First-principles data

PET-OMat-S (machine-learned potential) gives a neutral Sb interstitial (Sb_i) in triclinic RbSbS2 (P-1) (32-atom host supercell, chemical potentials taken from the elemental phases) an E_form of 1.4 eV.
HSE06 gives a neutral La vacancy in LaFeSi3 (I4mm) (25-atom cell, from the pure elements) (remark: doubtful: it includes the strain energy of another functional's geometry) an E_form of 4.9 eV.
r²SCAN predicts that the (001) triclinic LaNiCu2 surface (P-1) (t_film = 12.0 Å) has an average DOS within approximately ±0.2 eV of the Fermi level of 0.568 states/eV per atom.
LDA predicts that monoclinic Li2CaBr4 (C2/m) has a theoretical direct band gap of 4.382 eV.
HSE03+SOC gives tetragonal Ti2TaGe2 (P4/mbm) a theoretical band gap of 0.0 eV.
rev-vdW-DF2 gives a 2D sheet of rhombohedral Na2HfI6 (R-3) (2-layer stack) a valence band maximum below the vacuum level of 6.6 eV.
r2SCAN+SOC predicts that the (10-11) surface of Au2Sn3 (R-3c) (11.7 Å film) has an electron work function of 4.5 eV.
HSE06 predicts that the (001) surface of Ag2Al (C2/c) (4.6 Å film) has a theoretical band gap of 0.0 eV.
rVV10 predicts that a neutral S-on-Pt antisite defect (SPt) (site 4 of 5) in trigonal Pt5S4Se5Te (P3m1) (45-atom host supercell, chemical potentials taken from the elemental phases) has an E_form of 1.7 eV.
r²SCAN gives the (001) monoclinic RbO3 surface (P21/c) (t_film = 11.2 Å) a valence band maximum below the vacuum level of 4.2 eV.
r²SCAN gives the (10-10) surface of LaCuIn (P-62m) (19.3 Å film) a surface formation energy of 1.1 J/m².
r²SCAN predicts that SrTeO4 (P2/c) has a theoretical band gap of 2.6 eV.
PBEsol+D3(BJ) predicts that a neutral vacancy on the Mg sublattice (VMg) in tetragonal MgHgS2 (I-42d) (40-atom host supercell, chemical potentials taken from the elemental phases) (remark: doubtful: it includes the strain energy of another functional's geometry) has an E_form of 5.8 eV.
LAK predicts that monoclinic Ge2STe (P21/m) has a theoretical direct band gap of 0.875 eV.
HSEsol predicts that the (101) Ruddlesden-Popper Sr3Fe2O6 surface (I4/mmm) (t_film = 3.7 Å) (remark: not the ground state) has a net magnetization of 0.9 Bohr magnetons per atom.
HSE06+D3(BJ) predicts that the (11-20) trigonal GaAlNP surface (P3m1) (t_film = 5.2 Å) has a theoretical direct band gap of 2.228 eV.